DFT results

| crystal | symmetry | system | functional | remark | principal ¹⁷O hyperfine value (smallest in size) [MHz] | principal ¹⁷O hyperfine value (middle in size) [MHz] | principal ¹⁷O hyperfine value (largest in size) [MHz] | core-polarization part of the isotropic ¹⁷O hyperfine coupling [MHz] |
|---|---|---|---|---|---|---|---|---|
| monoclinic HfO2 | P21/c | La on Hf's site next to N on O's site, charge -1, spin 1/2, on the O site with 4 Hf at a mean 2.20 Å, about C1 symmetry, nucleus: O with 3 Hf at 2.05 to 2.15 Å, 2.79 Å from the atom with the most spin | HSE | this charge is never the stable one | -3.04 | -3.18 | -19.8 | 4.42 |
| monoclinic ZrO₂ | P2₁/c | Ni_Zr center, charge -2, spin 1, about C1 symmetry, nucleus: O with 2 Zr at 2.01 to 2.09 Å and 1 Ni at 2.11 Å, 2.11 Å from the atom with the most spin | HSE | - | -16.0 | -16.1 | -26.6 | 2.02 |
| sapphire (Al₂O₃) | - | Cl_O-Mg_Al, charge +1, spin 1/2, about C1 symmetry, nucleus: O with 3 Al at 1.86 to 2.02 Å, with the most spin | HSE | this charge is never the stable one | 54.1 | 54.5 | -263 | 89.2 |